CrMo7 (R-3m, No. 166), neutral Mo_Cr, 32-atom cell / HSE06 / electronic DOS in a window of about ±0.4 eV centered on the Fermi energy: 0.490 states/eV per atom